DFT-PBE run on Nb₄Hf₂B₃C₂ (space group C2, monoclinic) finished: average distance d_avg from C to the 6 nearest atoms = 2.268 Å, average distance d_avg from B to the 6 nearest atoms = 2.305 Å
DFT-r2SCAN run on NbTi₂Hf₂C₃N₂ (space group Imm2, orthorhombic) finished: average distance d_avg from C to the 6 nearest atoms = 2.224 Å
DFT-PBE run on Zr₃C₂N (space group Immm, orthorhombic) finished: average distance d_avg from C to the 6 nearest atoms = 2.335 Å
DFT-PBEsol run on Nb₂Ta₄CN₂ (space group P1, triclinic) finished: average distance d_avg from C to the 6 nearest atoms = 2.160 Å